a free-standing TiO2(100) thin film (rutile, P42/mnm, 6 cation layers) (double-sided adsorption, 3 NH3 per side per (2×2) cell of 54 Å²) was studied in r2SCAN on r2SCAN+rVV10 geometries (remark: not checked against measurements; these methods wrongly put other TiO2 phases below rutile), where its relative energy (bulk P42/mnm rutile plus free NH3 at 0 K taken as zero) equals 14.1 meV per cation.